Calculated properties

Task: estimate the hybrid DFT (HSE06) result for Ta7Nb7V7C12P2 in P1, No. 1 (close dopant pair).
Answer: DOS within ~0.4 eV of EF 0.330 states/eV per atom

Task: estimate the r²SCAN+SOC result for a Hf-for-W substitution (Hf_W) in WRu2 in C2/c, No. 15 (site fraction 1/16).
Answer: DOS within ~0.4 eV of EF 0.754 states/eV per atom

Q: What does vdW-DF2 give for a neutral S vacancy (V_S) in Y4PtSe2S in P2/m, No. 10 (simulation box of 32 atoms)?
A: The DOS within ~0.4 eV of EF is 0.648 states/eV per atom.

Task: estimate the vdW-DF2 result for an Al-for-Ga substitution (Al_Ga) in Sr2Ni9Ga in Cmmm, No. 65 (site fraction 1/4).
Answer: DOS within ~0.4 eV of EF 1.279 states/eV per atom, spin polarisation near the Fermi level -9.82 %, total magnetization of the cell 3.436 μ_B and maximum local spin moment 0.191 μ_B

Q: What does DFT (r2SCAN) give for a neutral Ti vacancy (V_Ti) (site 5 of 5) in Ti4Ir3 in P-1, No. 2 (simulation box of 28 atoms)?
A: The DOS within ~0.4 eV of EF is 0.795 states/eV per atom.

Task: estimate the r²SCAN+rVV10 result for FeIr3 in Pm-3m, No. 221.
Answer: DOS within ~0.4 eV of EF 0.861 states/eV per atom, spin polarisation near the Fermi level 23.60 % and maximum local spin moment 3.275 μ_B

Q: What does HISS give for an As-for-Si substitution (As_Si) (site 1 of 2) in Hf5Si4 in P41212, No. 92 (site fraction 1/16)?
A: The DOS within ~0.4 eV of EF is 0.380 states/eV per atom.

Task: estimate the DFT (PBEsol) result for a Co-for-Ni substitution (Co_Ni) in Ti3Ni in Pm-3n, No. 223 (site fraction 1/8).
Answer: DOS within ~0.4 eV of EF 1.324 states/eV per atom

Q: What does BEEF-vdW give for Ti4CN2 in P1, No. 1?
A: The DOS within ~0.4 eV of EF is 0.387 states/eV per atom.

Q: What does hybrid DFT (HSE06) give for AlInB4SbAs5 in Cm, No. 8 (remark: doubtful)?
A: The DOS within ~0.4 eV of EF is 0.129 states/eV per atom.

Task: estimate the DFT (LDA) result for Pb substituting for As in Ba2As in I4/mmm (1 in 10).
Answer: DOS within ~0.4 eV of EF 0.527 states/eV per atom

Q: What does r²SCAN+D3(BJ)+SOC give for a neutral Ca vacancy in CaIrPtSi2 in P4/nmm (30-atom cell)?
A: The DOS within ~0.4 eV of EF is 0.365 states/eV per atom.